DFT results

AMSET without the carriers' screening of phonons (r2SCAN's bands fitted to HSE06's, with spin-orbit coupling) run on CaGe₃Te₄ [R3m], temperature: 600, bands: hse06, carriers: holes, doping: 19 finished: mobility of holes at 600 K by AMSET = 35 cm²/(V s), mobility of holes at 600 K by AMSET along the second-best axis = 45 cm²/(V s), share of polar phonons in the pure crystal's scattering of holes at 600 K = 72 %, rate at which polar phonons scatter holes in the pure crystal at 600 K = 87.2 per ps, mobility with 10¹⁹ holes per cm³ at 600 K by AMSET = 33 cm²/(V s), conductivity with 10¹⁹ holes per cm³ at 600 K by AMSET = 53 S/cm